Simulation summary

| Formula | Symmetry | Method | r2SCAN Sommerfeld coefficient [mJ/(mol K²)] |
|---|---|---|---|
| TaPdPt2 | I4/mmm | r2SCAN with the coupling to phonons | 3.81 |
| ZrNb2C3 | P63/mmc | r2SCAN with the coupling to phonons | 6.49 |